{"formula": "Ga2SeS", "case": "two-dimensional (2D) nanosheet", "xc": "HSE06", "remark": "doubtful: it includes the strain energy of another functional's geometry", "ΔE_mix vs. isostructural 2D GaSe and 2D GaS [meV/atom]": 3.281}